[r²SCAN] MnCu4Al (space group Cmmm): site moments (Mn) = 3.74 μB, site moments (Al) = -0.04 μB
[r²SCAN] Ti3NbCo (space group C2/m, #12): site moments (Nb) = -0.03 μB, site moments (Co) = 1.30 μB